First-principles data

Within rVV10, AsOI (P-1) is found to have a conduction-band effective mass of 0.45 m_e. ordered Sn0.5Si2.5N4 (Pm) (shear strain of +4.5% between the [010] and [001] directions) was studied in GFN1-xTB (tight binding) (remark: doubtful), where its conduction-band effective mass equals 1.19 m_e. CuGaSiTe4 (I-4) was studied in r2SCAN meta-GGA, where its conduction-band effective mass equals 0.45 m_e. Within DFT-LDA, NaHgN3O6 (R3) is found to have a conduction-band effective mass of 0.42 m_e. Within r2SCAN meta-GGA, AgAlGeO4 (I-4) (under biaxial strain of -2.4% in the (001) plane) is found to have a conduction-band effective mass of 0.62 m_e. Within vdW-DF3-opt1, strontium trisulfide (Aea2) is found to have a conduction-band effective mass of 0.72 m_e. Cs2SnPbSe6 (P1) (under biaxial strain of -2% in the (001) plane) was studied in DFT (PBEsol), where its conduction-band effective mass equals 0.53 m_e. SbNS2Cl6 (Immm) was studied in rev-vdW-DF2, where its conduction-band effective mass equals 0.52 m_e. Within HSE06 hybrid DFT, Be3N2 (P63/mmc) (-1.5% biaxial strain in the (0001) plane) is found to have a conduction-band effective mass of 0.34 m_e. Within rVV10, C10H10Cl2N2Pd (C2/m) is found to have a conduction-band effective mass of 2.09 m_e. Within MVS, ScB4As5 (I-4) is found to have a conduction-band effective mass of 0.62 m_e. C6H4Br2O2S (Pc) was studied in PBEsol+D3(BJ), where its conduction-band effective mass equals 1.07 m_e. LiLuNiPb (F-43m) (under biaxial strain of +0.5% in the (001) plane) was studied in MS-B86bl (remark: doubtful), where its conduction-band effective mass equals 0.61 m_e. Within r2SCAN+D3(BJ), C3H6O (P21/c) (under an applied pressure of 6 GPa) (remark: doubtful) is found to have a conduction-band effective mass of 2.47 m_e. C6H4N2O (P21/c) (under an applied pressure of 2 GPa) was studied in rVV10, where its conduction-band effective mass equals 3.31 m_e. stannic sulfide (R-3m) ((10-10) plane strained biaxially by +1.5%, remaining dimensions unchanged) was studied in r2SCAN+D3(BJ), where its conduction-band effective mass equals 0.54 m_e. LiBiO2 (P21/m) was studied in PBEsol+U+D3, where its conduction-band effective mass equals 0.69 m_e. Within r2SCAN+D4, C6H13ClN2 (Cmc21) is found to have a conduction-band effective mass of 1.38 m_e. Within SCAN, BaHfSe3 (Amm2) is found to have a conduction-band effective mass of 0.23 m_e. HfIn2F8 (C2/m) was studied in HSE06 hybrid DFT (remark: doubtful), where its conduction-band effective mass equals 0.90 m_e. scandium sesquitelluride (Fmm2) was studied in r2SCAN+D3(BJ), where its conduction-band effective mass equals 0.61 m_e. HRhS2 (Pmn21) was studied in r2SCAN+D3(BJ), where its conduction-band effective mass equals 0.34 m_e. C2H9N4O4P (Cc) (under an applied pressure of 1 GPa) was studied in HSE06+D3, where its conduction-band effective mass equals 2.89 m_e. CdZn5Se2Te4 (P3m1) was studied in HSE06 hybrid DFT, where its conduction-band effective mass equals 0.13 m_e. SnWO5 (C2) (under uniaxial strain of +2% in the [010] direction) was studied in MS2, where its conduction-band effective mass equals 1.34 m_e. SrGa2PtO6 (R-3) was studied in BEEF-vdW (remark: doubtful), where its conduction-band effective mass equals 2.18 m_e. Within DFT (PBEsol), zirconium orthogermanate (I41/a) (shear strain of +6.75% between the [100] and [001] directions) (remark: doubtful) is found to have a conduction-band effective mass of 0.88 m_e. Ca4Sn2S3O5 (Pm) was studied in DFT (PBEsol), where its conduction-band effective mass equals 0.31 m_e. C16H22Br6F2N2Pb (P-1) was studied in rVV10 (remark: doubtful: two programs disagree under rVV10), where its conduction-band effective mass equals 2.37 m_e. α-V2O5 (Pmmn) (+1.5% shear strain between [001] and [010]) was studied in DFT (PBEsol), where its conduction-band effective mass equals 2.68 m_e. C10H20MgO12 (P-1) (under an applied pressure of 1.5 GPa) was studied in r2SCAN meta-GGA, where its conduction-band effective mass equals 1.98 m_e. NiCdF6 (R-3) (+2% axial strain along [0001] at fixed cross-section) was studied in HSE06 hybrid DFT (remark: doubtful: two programs disagree under PBEsol), where its conduction-band effective mass equals 2.64 m_e.